Crystal	Space group	Method	net spin moment [μB per atom]
Ti3GeC2	P63/mmc	r2SCAN+D4	0.00